Crystal & Case & Theory & Remark & Log10 of the forward rate constant in s⁻¹ (200 °C) & Log10 of the forward rate constant in s⁻¹ (300 °C) & Log10 of the forward rate constant in s⁻¹ (400 °C) & Log10 of the backward rate constant in s⁻¹ (300 °C, per site at unit coverages) & Log10 of the reaction probability per collision from the gas (300 °C) \\
\hline
reaction Cu(iPr-amd)* → Cu* + iPr-amd* on Al/Cu-terminated η2-CuAl(001) (axes b < c < a) & iPr-amd: N,N'-diisopropylacetamidinate & harmonic transition-state theory on rev-vdW-DF2 & this method missed its lab check on barriers & 3.8 & 5.3 & 6.4 & 3.4 & 0.0 \\